[r2SCAN+rVV10] tin sulfide SnS2 (space group #14): effective mass of electrons = 0.35 m_e
[LDA] C16H8Te3 (space group #19) (remark: doubtful): effective mass of electrons = 7.40 m_e
[r2SCAN] magnesium titanium oxide MgTiO3 (space group #99), at the lattice parameters of MgHfO3 (remark: doubtful): effective mass of electrons = 1.03 m_e
[r2SCAN+D3(BJ)] C8H7ClO2Ru (space group #2), (001) biaxial strain, ε∥ = +3%, ε⊥ = 0: effective mass of electrons = 2.94 m_e
[r2SCAN] thallium cadmium lead sulfide Tl2CdPbS4 (space group #121): effective mass of electrons = 0.49 m_e
[PBEsol] ordered PbMgS0.5Se1.5 (space group #99), pressure: 3 GPa: effective mass of electrons = 0.23 m_e
[r2SCAN] ordered CaZr0.5Ti0.5O3 (space group #123) (remark: doubtful): effective mass of electrons = 0.72 m_e
[HSE06+D3] C7H8N4S (space group #4), pressure: 2 GPa: effective mass of electrons = 5.37 m_e
[HSE06] cesium silver fluoride CsAgF6 (space group #148) (remark: doubtful): effective mass of electrons = 3.42 m_e
[PBEsol] AlGaO3 (space group C2/c): effective mass of electrons = 0.32 m_e
[PBEsol+SOC] Cs2AlH5 (space group P4/mmm): effective mass of electrons = 0.53 m_e
[PBEsol] Ca5S4Se (space group C2/m) (remark: doubtful): effective mass of electrons = 0.39 m_e
[LDA] strontium silver gold oxide Sr2AgAuO4 (space group #12) (remark: doubtful): effective mass of electrons = 1.10 m_e
[HSE06+D3] C7H5N3O6 (space group #2) (remark: doubtful): effective mass of electrons = 3.78 m_e
[PBEsol] tetragonal CaTiO3, +2.4% strain along the [100] axis, no transverse cell relaxation (remark: doubtful): effective mass of electrons = 0.91 m_e
[r2SCAN] Sc2InGaO6 (space group R3), R3 order with 67% unlike pairs: effective mass of electrons = 0.44 m_e
[PBEsol] Be8CoIrAl2 (space group P-4m2), -1% uniaxial strain along [100] (remark: doubtful): effective mass of electrons = 0.39 m_e
[PBEsol] zinc beryllium sulfide ZnBe2S3 (space group #9): effective mass of electrons = 0.39 m_e
[PBEsol] cesium niobium oxide Cs3NbO4 (space group #121): effective mass of electrons = 0.50 m_e
[r2SCAN] brookite (TiO2): effective mass of electrons = 1.36 m_e [experiment: TiO2 (anatase, I41/amd): electron mass = 1 m_e (single crystal)]
[HSE06+D3] SeOH2 (space group #29), pressure: 6 GPa: effective mass of electrons = 0.35 m_e
[rVV10] HfTeHI (space group #160), [1-100]–[0001] shear strain: +4.5% (remark: doubtful): effective mass of electrons = 0.50 m_e
[r2SCAN] cesium sodium arsenide CsNa2As (space group #59): effective mass of electrons = 0.15 m_e
[PBEsol] ordered CoAsTe0.75Se0.25 (space group #146), at the lattice parameters of Ir4As4Te3Se (remark: doubtful: the gap is so narrow that the bands may be inverted): effective mass of electrons = 0.59 m_e